First-principles data

We ran WC on a (100)-oriented AuCl2K surface (space group C2/m, monoclinic) (film 16.3 angstroms in thickness) and found that its IP is 6.4 eV. When a slab model of the (0001) surface of Cu2Sn3 (~13 Å thick, outermost Sn replaced by In) is calculated with LDA (remark: doubtful), the average DOS within approximately ±0.2 eV of the Fermi level is 0.437 states/eV per atom. When CoGe2Ir (space group P2_1, monoclinic) is calculated with GGA-PBEsol, the theoretical band gap is 0.0 eV. When a copper atom occupying a tantalum lattice site (CuTa) (site 1 of 2) in O11SrTa4 (space group P6_322, hexagonal) (1 in every 8 substituted) is calculated with LDA (remark: doubtful: it includes the strain energy of another functional's geometry), the substitution energy E_sub is 12.5 eV. We ran GGA-PBEsol on Tl substituting for In (site 2 of 2) in PdIn (space group P6/mmm) (1 in 18) and found that its average DOS within approximately ±0.4 eV of the Fermi level is 0.393 states/eV per atom. We ran HSEsol on a slab model of the (110) surface of InPtZnZr (~9 Å thick, outermost In replaced by Al) (remark: doubtful: the gap is so narrow that the bands may be crossed or inverted) and found that its theoretical minimum direct band gap is 0.105 eV. When F substituting for O (3-fold site) in CsOsNO3 (space group Pnma) (1 in 12) is calculated with GGA-PBEsol, the total spin moment per cell is 1 Bohr magnetons and the largest local magnetic moment (spin contribution) is 0.291 Bohr magnetons. When a (010)-oriented LaNi2Zn5 surface (space group Immm, orthorhombic) (film 10.8 angstroms in thickness) is calculated with r²SCAN, the average DOS within approximately ±0.2 eV of the Fermi level is 0.501 states/eV per atom.